r2SCAN meta-GGA gives Nb2Ir2SnGe (Pm) a mean atomic volume of 18.9 Å3/atom. r2SCAN+U predicts that Sr3Mn2PuO9 (P-3m1) has a mean atomic volume of 12.7 Å3/atom. r2SCAN meta-GGA predicts that Y3Rh4In4 (Immm) has a mean atomic volume of 21.1 Å3/atom. r2SCAN meta-GGA gives CaPd6Pt6 (Immm) a mean atomic volume of 16.6 Å3/atom.